DFT results

r²SCAN+rVV10 gives monoclinic Co2VS3 (space group P2_1/m, No. 11) a volume of 16.9 Å³/atom.
r²SCAN shifted to the HSE06 gap predicts that orthorhombic Rb3NaPb4 (space group Cmcm, No. 63) has a calculated onset above band gap of 0.36 eV, an onset of direct absorption at 10 per μm of 1.05 eV, a direct absorption at 589 nm of 56 per μm and an efficiency of an ideal solar cell 0.5 μm thick by direct absorption of 11.6 %.
r²SCAN gives tetragonal YZrAu4 (space group P4/mmm, No. 123) a colour CIELAB (L*) of 76, a colour CIELAB (a*) of 1, a colour CIELAB (b*) of 1 and a colour CIELAB (C*) of 2.
r²SCAN gives hexagonal Zr5GeSb3 (space group P6_3/mcm, No. 193) a states at the Fermi level of 0.49 per eV per atom.
r²SCAN predicts that rhombohedral Mg3Rh2In2 (space group R-3m, No. 166) has a reflectance (450 nm) of 46 %, a reflectance (550 nm) of 49 %, a reflectance (633 nm) of 52 % and a reflectance (650 nm) of 52 %.
r²SCAN gives SrPtIrO6 (space group P312) a mean Bader charge (Sr) of 1.71 e, a mean Bader charge (Pt) of 1.71 e, a mean Bader charge (Ir) of 2.20 e and a mean Bader charge (O) of -0.94 e.
r²SCAN+rVV10 gives rhombohedral KGaAl2Br8 (space group R-3, No. 148) a nearest neighbours (Al–Br) of 2.30 Å, a nearest neighbours (Ga–Br) of 3.13 Å and a nearest neighbours (K–Br) of 3.65 Å.
r²SCAN gives Ag4Sb (space group I4/m) a permittivity at 633 nm (ε1) of -9.6 and a permittivity at 633 nm (ε2) of 23.